Calculated properties

Crystal & Case & Functional & Remark & ¹⁷O C_Q [MHz] \\
\hline
InGaZnO$_{4}$ (amorphous, quench rate = 3 K/ps) & O atom (bonded to 4 In at 2.21 to 2.28 Å), sample 7, generated by quenching, no defect introduced & r2SCAN with semicore states & such values missed their lab check; a learned potential made the glass & 2.56 \\